First-principles data

Cu substituting for Sn in PbSnS2 in R-3m (12.5% Cu) was studied in r²SCAN+rVV10, where its calculated energy separation between the highest filled and lowest empty states equals 0.000 eV.
Mo substituting for Se in trigonal Se in P3121 (3.7% Mo) was studied in rVV10 (remark: doubtful: the moment doesn't fit the electron count, so bands are partly filled on this k-mesh), where its calculated energy separation between the highest filled and lowest empty states equals 0.000 eV.